Within r2SCAN, a Zn atom (bonded to 4 O; 3.27 Å from the defect) at interstitial H (charge +1; as a hydroxyl; nearest metals Zn at 2.5 Å, Zn at 2.7 Å, In at 2.7 Å, Zn at 2.7 Å and Ga at 2.8 Å) in amorphous indium gallium zinc oxide with an atomic ratio of In:Ga:Zn = 1:3:6 (remark: such values missed their lab check; a learned potential made the glass; includes a lasting rearrangement of the glass) is found to have a ⁶⁷Zn C_Q of -17.0 MHz and an EFG asymmetry parameter η of 0.59.
Within rev-vdW-DF2, Al(C2H5)2Cp adsorbed on Al/Sc-terminated Al3Sc(111) (remark: this method missed its lab check) is found to have a formation energy (against Al(C2H5)2Cp(g)) of -1.58 eV and an energy of formation from Al(s), CH₄(g) and H₂(g) of 7.05 eV.
gaseous AlCl(NEt2) (name: chloro(diethylamido)aluminium) was studied in PBE0-D3(BJ)//ωB97X-D3(BJ) (remark: not checked against measurements), where its vertical IE equals 7.83 eV, its adiabatic ionization potential equals 6.47 eV, its vertical electron affinity equals 1.05 eV, its EA_adiab equals 1.65 eV and its first VDE of the corresponding monoanion equals 2.10 eV.
An O atom (bonded to 2 In, 1 Ga and 1 Zn at 1.98 to 2.44 Å) in melt-quenched amorphous InGaZnO₄ (quench rate 3 K/ps) (no defects, quench #4) was studied in r2SCAN with semicore states (remark: such values missed their lab check; a learned potential made the glass), where its ¹⁷O quadrupole coupling constant (C_Q) equals 2.56 MHz.
Within r2SCAN+rVV10, an N atom (bonded to 2 C and Ti; one of 2 alike) of intact adsorbed Ti(NMe2)4 on bare Si(100), with buckled dimers (p(2×2)) (coverage 0.85 per nm²) (remark: partly dissociated, with a bond stretched by over 18%) is found to have a smallest bond length d(N–C) of 1.45 Å, a longest N–C bond of 1.46 Å, a N–Ti bond length of 1.93 Å and a vertical position with respect to the top non-H surface atom prior to adsorption of 3.3 Å.
Within r2SCAN+rVV10, F adsorbed on clean Cu(110), coverage 8.4 nm⁻² (periodic surface cell, 0.72 nm² in area) (remark: from a provisional projection) is found to have a mean F-Cu ICOHP for added fluorine bonded to 2 Cu of -1.76 eV and an ICOBI_avg (F–Cu) for added F with 2 F–Cu bonds of 0.19.
Niᵢ in boron carbide [#8] was studied in r2SCAN with HSE06 band edges (remark: a lower state may be missing), where its zero-phonon transition energy for electron capture by the q = +1 defect equals 2.71 eV, its Franck–Condon shift for electron capture at charge +1 equals 0.19 eV, its average phonon energy for electron capture in charge state +1 equals 88 meV, its lower-bound Huang-Rhys factor for capture of an electron by the defect with charge +1 equals 2.2, its classical energy barrier to non-radiative electron capture by the defect in charge state +1 equals 8.40 eV and its PL FWHM (300 K, electron capture, initial charge +1) equals 0.31 eV.
wurtzite AlN with Lu on 8.33% of the cation sites (stress-free, one quasi-random Al44Lu4N48 cell, uniform polarization reversal through the layered hexagonal structure) was studied in r2SCAN (remark: not checked against measurements), where its ΔE_sw (switching barrier) equals 214.0 meV per formula unit, its ΔE(reversed − initial), same dopant site occupancy equals 0.3 meV per formula unit and its spontaneous polarization P_s (half the switched charge along c) equals 128.0 μC/cm2.